Computed values

1. Au4Pb2P3Sb in Cm, no. 8, ε_[100] = +1%, uniaxial: PBEsol cell parameter a 11.73 Å, b 3.366 Å, c 11.59 Å, mass density 10.30 g/cc, mean nearest-neighbour (NN) spacing 2.436 Å, shortest Au–neighbor distance in the first coordination shell 2.290 Å
2. Rb3MnGe2O7 in C2/c, no. 15: PBE+U cell parameter a 9.031 Å, b 18.38 Å, c 7.232 Å, lattice angle β of the conventional cell 122.9 deg
3. MgBi2SnO6 in Cm, no. 8, at 7.5 GPa: PBE cell parameter a 5.821 Å, b 5.685 Å, c 8.042 Å, mass density 8.200 g/cc, mean nearest-neighbour (NN) spacing 2.021 Å, shortest Bi–neighbor distance in the first coordination shell 2.158 Å
4. HgZnSe2 in P3m1, no. 156, at 1 GPa: PBE cell parameter a 4.199 Å, c 34.79 Å, mass density 6.625 g/cc, mean nearest-neighbour (NN) spacing 2.549 Å, shortest Hg–neighbor distance in the first coordination shell 2.648 Å, largest Hg–ligand distance in the first coordination shell 2.665 Å